β-Si3N4(0001) with mixed OH/NH termination (6.0 and 6.0 groups per nm², respectively), reaction O-H* + Mo(C6H6)2 → O-Mo(C6H6)(C6H6·H)*, 1.50 nm² periodic slab model; r2SCAN+rVV10 (remark: this method missed its lab check on barriers; a lower path may exist; a structure isn't fully relaxed; the slab has a lower form); transition-state energy referenced to the reactants at infinite separation: 0.87 eV